DFT results

| formula | symmetry | method | result |
|---|---|---|---|
| Ce3Si2 | P4/mbm | DFT (r2SCAN) | Fermi-level DOS projected onto Ce 5d orbitals (per eV per Ce atom) 0.61; Fermi-level DOS projected onto Ce 4f orbitals (per eV per Ce atom) 1.17; Fermi-level DOS projected onto Si 3p orbitals (per eV per Si atom) 0.12 |
| RuCo3Zr2 | P6_3/mmc | DFT (r2SCAN) | Fermi-level DOS projected onto Zr 4d orbitals (per eV per Zr atom) 0.60; Fermi-level DOS projected onto Co 3d orbitals (per eV per Co atom) 0.83; Fermi-level DOS projected onto Ru 4d orbitals (per eV per Ru atom) 0.62 |
| AmKS2 | R-3m | r²SCAN+rVV10 | Fermi-level DOS projected onto Am 6d orbitals (per eV per Am atom) 0.046; Fermi-level DOS projected onto Am 5f orbitals (per eV per Am atom) 1.73; Fermi-level DOS projected onto S 3p orbitals (per eV per S atom) 0.24 |
| AgPd2Sc2 | C2/c | DFT (r2SCAN) | Fermi-level DOS projected onto Sc 3d orbitals (per eV per Sc atom) 0.87; Fermi-level DOS projected onto Pd 4d orbitals (per eV per Pd atom) 0.14; Fermi-level DOS projected onto Ag 4d orbitals (per eV per Ag atom) 0.053 |
| CuSr | P6_3/mmc | r²SCAN+rVV10 | Fermi-level DOS projected onto Sr 4d orbitals (per eV per Sr atom) 0.56; Fermi-level DOS projected onto Cu 3d orbitals (per eV per Cu atom) 0.055 |
| Sn3NiSr | Pmn2_1 | DFT (r2SCAN) | Fermi-level DOS projected onto Sr 4d orbitals (per eV per Sr atom) 0.25; Fermi-level DOS projected onto Ni 3d orbitals (per eV per Ni atom) 0.29; Fermi-level DOS projected onto Sn 5s orbitals (per eV per Sn atom) 0.047; Fermi-level DOS projected onto Sn 5p orbitals (per eV per Sn atom) 0.33 |
| Al2RuNi | P4/mmm | DFT (r2SCAN) | Fermi-level DOS projected onto Ni 3d orbitals (per eV per Ni atom) 0.19; Fermi-level DOS projected onto Ru 4d orbitals (per eV per Ru atom) 0.25; Fermi-level DOS projected onto Al 3p orbitals (per eV per Al atom) 0.11 |
| Th2Ni17-type Fe17Yb2 | - | DFT (r2SCAN) | Fermi-level DOS projected onto Yb 5d orbitals (per eV per Yb atom) 0.39; Fermi-level DOS projected onto Yb 4f orbitals (per eV per Yb atom) 2.88; Fermi-level DOS projected onto Fe 3d orbitals (per eV per Fe atom) 0.47 |
| SnBa2GeN | P2_1/m | r²SCAN+rVV10 | Fermi-level DOS projected onto Ba 5d orbitals (per eV per Ba atom) 0.34; Fermi-level DOS projected onto Sn 5s orbitals (per eV per Sn atom) 0.019; Fermi-level DOS projected onto Sn 5p orbitals (per eV per Sn atom) 0.31; Fermi-level DOS projected onto Ge 4s orbitals (per eV per Ge atom) 0.035; Fermi-level DOS projected onto Ge 4p orbitals (per eV per Ge atom) 0.24; Fermi-level DOS projected onto N 2p orbitals (per eV per N atom) 0.14 |
| Sn2Pd2Sr | I4/mmm | DFT (r2SCAN) | Fermi-level DOS projected onto Sr 4d orbitals (per eV per Sr atom) 0.53; Fermi-level DOS projected onto Pd 4d orbitals (per eV per Pd atom) 0.30; Fermi-level DOS projected onto Sn 5s orbitals (per eV per Sn atom) 0.057; Fermi-level DOS projected onto Sn 5p orbitals (per eV per Sn atom) 0.57 |
| Mn2U | Fd-3m | DFT (r2SCAN) | Fermi-level DOS projected onto U 6d orbitals (per eV per U atom) 0.24; Fermi-level DOS projected onto U 5f orbitals (per eV per U atom) 1.50; Fermi-level DOS projected onto Mn 3d orbitals (per eV per Mn atom) 0.47 |
| AlPt2Pd6 | C2/m | DFT (r2SCAN) | Fermi-level DOS projected onto Pd 4d orbitals (per eV per Pd atom) 1.05; Fermi-level DOS projected onto Pt 5d orbitals (per eV per Pt atom) 1.79; Fermi-level DOS projected onto Al 3p orbitals (per eV per Al atom) 0.17 |
| La2Rh2H5 | Imma | DFT (r2SCAN) | Fermi-level DOS projected onto La 5d orbitals (per eV per La atom) 0.71; Fermi-level DOS projected onto La 4f orbitals (per eV per La atom) 0.074; Fermi-level DOS projected onto Rh 4d orbitals (per eV per Rh atom) 0.51; Fermi-level DOS projected onto H 1s orbitals (per eV per H atom) 0.046 |
| In2Ni4GdLa | Pmm2 | DFT (r2SCAN) | Fermi-level DOS projected onto La 5d orbitals (per eV per La atom) 0.49; Fermi-level DOS projected onto La 4f orbitals (per eV per La atom) 0.059; Fermi-level DOS projected onto Gd 5d orbitals (per eV per Gd atom) 0.39; Fermi-level DOS projected onto Gd 4f orbitals (per eV per Gd atom) 0.028; Fermi-level DOS projected onto Ni 3d orbitals (per eV per Ni atom) 0.42; Fermi-level DOS projected onto In 5s orbitals (per eV per In atom) 0.037 |
| Ga6NiLa2 | Fm-3m | DFT (r2SCAN) | Fermi-level DOS projected onto La 5d orbitals (per eV per La atom) 0.46; Fermi-level DOS projected onto La 4f orbitals (per eV per La atom) 0.10; Fermi-level DOS projected onto Ni 3d orbitals (per eV per Ni atom) 0.44; Fermi-level DOS projected onto Ga 4s orbitals (per eV per Ga atom) 0.052; Fermi-level DOS projected onto Ga 4p orbitals (per eV per Ga atom) 0.18 |
| Mn3Mo3N | Fd-3m | DFT (r2SCAN) | Fermi-level DOS projected onto Mo 4d orbitals (per eV per Mo atom) 0.50; Fermi-level DOS projected onto Mn 3d orbitals (per eV per Mn atom) 0.31; Fermi-level DOS projected onto N 2p orbitals (per eV per N atom) 0.082 |
| Hf2Ni2Sn | P4/mbm | DFT (r2SCAN) | Fermi-level DOS projected onto Hf 5d orbitals (per eV per Hf atom) 0.46; Fermi-level DOS projected onto Ni 3d orbitals (per eV per Ni atom) 0.24; Fermi-level DOS projected onto Sn 5s orbitals (per eV per Sn atom) 0.019; Fermi-level DOS projected onto Sn 5p orbitals (per eV per Sn atom) 0.17 |
| Sc2Ag5Cl12 | C2/m | r²SCAN+rVV10 | Fermi-level DOS projected onto Ag 4d orbitals (per eV per Ag atom) 0.14; Fermi-level DOS projected onto Sc 3d orbitals (per eV per Sc atom) 0.009; Fermi-level DOS projected onto Cl 3p orbitals (per eV per Cl atom) 0.071 |
| ZrMnCsS3 | Cmcm | r²SCAN+rVV10 | Fermi-level DOS projected onto Mn 3d orbitals (per eV per Mn atom) 0.29; Fermi-level DOS projected onto Zr 4d orbitals (per eV per Zr atom) 0.76; Fermi-level DOS projected onto S 3p orbitals (per eV per S atom) 0.049 |
| Ir2V5Ta | P-4m2 | DFT (r2SCAN) | Fermi-level DOS projected onto Ta 5d orbitals (per eV per Ta atom) 0.28; Fermi-level DOS projected onto V 3d orbitals (per eV per V atom) 0.54; Fermi-level DOS projected onto Ir 5d orbitals (per eV per Ir atom) 0.20 |
| Sc2AgZn2 | P4/mbm | DFT (r2SCAN) | Fermi-level DOS projected onto Sc 3d orbitals (per eV per Sc atom) 1.38; Fermi-level DOS projected onto Ag 4d orbitals (per eV per Ag atom) 0.053; Fermi-level DOS projected onto Zn 3d orbitals (per eV per Zn atom) 0.017 |
| GaCuIrTi | F-43m | DFT (r2SCAN) | Fermi-level DOS projected onto Ti 3d orbitals (per eV per Ti atom) 1.49; Fermi-level DOS projected onto Ir 5d orbitals (per eV per Ir atom) 0.58; Fermi-level DOS projected onto Cu 3d orbitals (per eV per Cu atom) 0.36; Fermi-level DOS projected onto Ga 4s orbitals (per eV per Ga atom) 0.042; Fermi-level DOS projected onto Ga 4p orbitals (per eV per Ga atom) 0.54 |
| Au2Pd6Nb | P4_2/mnm | DFT (r2SCAN) | Fermi-level DOS projected onto Nb 4d orbitals (per eV per Nb atom) 0.81; Fermi-level DOS projected onto Pd 4d orbitals (per eV per Pd atom) 0.33; Fermi-level DOS projected onto Au 5d orbitals (per eV per Au atom) 0.13 |
| AlZn2Au4Cu | R-3m | DFT (r2SCAN) | Fermi-level DOS projected onto Cu 3d orbitals (per eV per Cu atom) 0.091; Fermi-level DOS projected onto Au 5d orbitals (per eV per Au atom) 0.065; Fermi-level DOS projected onto Zn 3d orbitals (per eV per Zn atom) 0.006; Fermi-level DOS projected onto Al 3p orbitals (per eV per Al atom) 0.33 |
| Al6AuPd5 | Cmmm | DFT (r2SCAN) | Fermi-level DOS projected onto Pd 4d orbitals (per eV per Pd atom) 0.17; Fermi-level DOS projected onto Au 5d orbitals (per eV per Au atom) 0.083; Fermi-level DOS projected onto Al 3p orbitals (per eV per Al atom) 0.27 |
| Rh2Sr3Ge7 | Cmmm | DFT (r2SCAN) | Fermi-level DOS projected onto Sr 4d orbitals (per eV per Sr atom) 0.29; Fermi-level DOS projected onto Rh 4d orbitals (per eV per Rh atom) 0.59; Fermi-level DOS projected onto Ge 4s orbitals (per eV per Ge atom) 0.058; Fermi-level DOS projected onto Ge 4p orbitals (per eV per Ge atom) 0.40 |
| AlAuBr5 | C2/c | r²SCAN+rVV10 | Fermi-level DOS projected onto Au 5d orbitals (per eV per Au atom) 0.12; Fermi-level DOS projected onto Al 3p orbitals (per eV per Al atom) 0.002; Fermi-level DOS projected onto Br 4p orbitals (per eV per Br atom) 0.048 |
| CeTl3Sb2S6 | C2/m | r²SCAN+rVV10 | Fermi-level DOS projected onto Tl 6s orbitals (per eV per Tl atom) 0.00; Fermi-level DOS projected onto Tl 6p orbitals (per eV per Tl atom) 0.002; Fermi-level DOS projected onto Ce 5d orbitals (per eV per Ce atom) 0.00; Fermi-level DOS projected onto Ce 4f orbitals (per eV per Ce atom) 0.42; Fermi-level DOS projected onto Sb 5s orbitals (per eV per Sb atom) 0.00; Fermi-level DOS projected onto Sb 5p orbitals (per eV per Sb atom) 0.003 |
| Ti5Hf | Immm | DFT (r2SCAN) | Fermi-level DOS projected onto Hf 5d orbitals (per eV per Hf atom) 0.43; Fermi-level DOS projected onto Ti 3d orbitals (per eV per Ti atom) 0.58 |
| NiHfGe2 | P4/nmm | DFT (r2SCAN) | Fermi-level DOS projected onto Hf 5d orbitals (per eV per Hf atom) 0.64; Fermi-level DOS projected onto Ni 3d orbitals (per eV per Ni atom) 0.85; Fermi-level DOS projected onto Ge 4s orbitals (per eV per Ge atom) 0.028; Fermi-level DOS projected onto Ge 4p orbitals (per eV per Ge atom) 0.24 |
| ZnZr5 | Cmmm | DFT (r2SCAN) | Fermi-level DOS projected onto Zr 4d orbitals (per eV per Zr atom) 0.89; Fermi-level DOS projected onto Zn 3d orbitals (per eV per Zn atom) 0.011 |
| AuAg3Sc | Cm | DFT (r2SCAN) | Fermi-level DOS projected onto Sc 3d orbitals (per eV per Sc atom) 0.83; Fermi-level DOS projected onto Ag 4d orbitals (per eV per Ag atom) 0.031; Fermi-level DOS projected onto Au 5d orbitals (per eV per Au atom) 0.047 |